Computed values

amorphous-phase Ga₂O₃, H atom (neighbours Ga at 1.67 Å (which has 3 O), Ga at 1.97 Å (4 O); nearest O at 2.50 and 2.51 Å) at an O vacancy holding one H (charge 0; as H on metal; the missing O was bonded to 3 Ga; nearest metals Ga at 1.5 Å, Ga at 1.7 Å, Ga at 2.7 Å, Ga at 2.8 Å and Ga at 3.4 Å) by r2SCAN (remark: a learned potential made the glass; this form is never the stable one in HSE06) -> atomic s spin population ρs in the PAW sphere 0.041 electrons
amorphous In-Ga oxide (In:Ga = 1:2), O atom (neighbours Ga at 1.85 Å (which has 4 O), Ga at 1.97 Å (4 O), Ga at 2.35 Å (5 O), In at 2.42 Å (6 O); 2.65 Å from the defect) at an O vacancy (charge +1; the missing O was bonded to 1 In and 2 Ga; nearest metals Ga at 2.0 Å, In at 2.0 Å, Ga at 2.5 Å, Ga at 3.0 Å and Ga at 3.4 Å) by HSE06 on r²SCAN geometries (remark: a learned potential made the glass; this form is never the stable one in HSE06) -> atomic s spin population ρs in the PAW sphere 0.005 electrons, p-projected spin density integrated over the atomic PAW sphere 0.039 electrons
amorphous-phase InGaZnO₄, H atom (neighbours Zn at 1.89 Å (which has 3 O), In at 2.12 Å (4 O), In at 2.16 Å (4 O), In at 2.17 Å (5 O); nearest O at 2.60 and 2.63 Å) at an O vacancy holding one H (charge 0; as H on metal; the missing O was bonded to 3 In and 1 Zn; nearest metals Zn at 1.8 Å, In at 1.9 Å, In at 2.3 Å, In at 2.3 Å and Ga at 3.5 Å) by r2SCAN (remark: a learned potential made the glass; it may ionize in a larger cell; this form is never the stable one in HSE06) -> atomic s spin population ρs in the PAW sphere 0.032 electrons
amorphous Ga-Zn-O with Ga:Zn = 5:1, O atom (neighbours Ga at 1.82 Å (which has 3 O), Ga at 1.91 Å (5 O), Zn at 1.97 Å (5 O); 2.67 Å from the defect) at an O vacancy with one H 2.5 Å away (charge 0; as H on metal; the missing O was bonded to 2 Ga and 1 Zn; the metals nearest to the vacant site are Ga at 1.7 Å, Ga at 1.8 Å, Zn at 2.4 Å, Ga at 2.9 Å and Ga at 3.1 Å) by HSE06 on r²SCAN geometries (remark: a learned potential made the glass; this form is never the stable one in HSE06) -> atomic s spin population ρs in the PAW sphere 0.003 electrons, p-projected spin density integrated over the atomic PAW sphere 0.058 electrons
amorphous In-Ga-O with In:Ga = 3:1, H atom (neighbours Ga at 1.54 Å (which has 3 O); nearest O at 2.26 and 2.53 Å) at an O vacancy with one H 3.9 Å away (charge 0; as H on metal; the missing O was bonded to 1 In and 2 Ga; the metals nearest to the vacant site are Ga at 1.4 Å, In at 2.2 Å, In at 2.5 Å, In at 2.6 Å and In at 3.6 Å) by r2SCAN (remark: a learned potential made the glass; this form is never the stable one in HSE06) -> atomic s spin population ρs in the PAW sphere 0.005 electrons
In-Ga-Zn oxide (amorphous, 1:2:1 metal atomic ratio), In atom (neighbours O at 2.13, 2.14, 2.14, 2.15, 2.21 and 2.45 Å; nearest metal Zn at 3.02 Å; 3.59 Å from the defect) at an O vacancy (charge +1; the missing O was bonded to 3 Ga; nearest metals Ga at 1.8 Å, Ga at 1.9 Å, Ga at 2.2 Å, Zn at 2.8 Å and Ga at 3.5 Å) by r2SCAN (remark: a learned potential made the glass; this form is never the stable one in HSE06) -> atomic s spin population ρs in the PAW sphere 0.002 electrons, p-projected spin density integrated over the atomic PAW sphere 0.002 electrons, d-orbital spin population in the atom's PAW sphere 0.001 electrons
amorphous Ga-Zn-O with Ga:Zn = 2:1, O atom (neighbours Ga at 1.88 Å (which has 3 O), Ga at 1.90 Å (5 O), Zn at 2.04 Å (5 O); 3.01 Å from the defect) at an O vacancy (charge +1; the missing O was bonded to 2 Ga and 1 Zn; nearest metals Ga at 1.9 Å, Zn at 2.2 Å, Ga at 2.7 Å, Ga at 3.1 Å and Ga at 3.3 Å) by HSE06 on r²SCAN geometries (remark: a learned potential made the glass; this form is never the stable one in HSE06) -> atomic s spin population ρs in the PAW sphere 0.006 electrons, p-projected spin density integrated over the atomic PAW sphere 0.056 electrons
amorphous Ga-Zn-O with Ga:Zn = 1:2, Ga atom (neighbours O at 1.77, 1.78 and 1.80 Å; nearest metal Zn at 3.19 Å; 2.34 Å from the defect) at an O vacancy (charge +1; the missing O was bonded to 3 Ga and 1 Zn; nearest metals Ga at 1.7 Å, Ga at 1.9 Å, Ga at 2.3 Å, Zn at 2.4 Å and Ga at 3.1 Å) by LAK on r²SCAN geometries (remark: a learned potential made the glass; this form is never the stable one in HSE06) -> atomic s spin population ρs in the PAW sphere -0.002 electrons, p-projected spin density integrated over the atomic PAW sphere -0.002 electrons, d-orbital spin population in the atom's PAW sphere 0.003 electrons
In-Ga-Zn oxide (amorphous, 1:3:2 metal atomic ratio), In atom (neighbours O at 2.10, 2.12, 2.15 and 2.21 Å; H at 1.80 Å; nearest metal Zn at 3.03 Å; 1.8 Å from the defect) at an O vacancy with one H 2.4 Å away (charge 0; as H on metal; the missing O was bonded to 2 In, 1 Ga and 1 Zn; the metals nearest to the vacant site are In at 2.0 Å, In at 2.1 Å, Ga at 2.2 Å, Zn at 2.5 Å and Zn at 3.6 Å) by LAK on r²SCAN geometries (remark: a learned potential made the glass; this form is never the stable one in HSE06) -> atomic s spin population ρs in the PAW sphere 0.003 electrons, p-projected spin density integrated over the atomic PAW sphere 0.007 electrons, d-orbital spin population in the atom's PAW sphere 0.001 electrons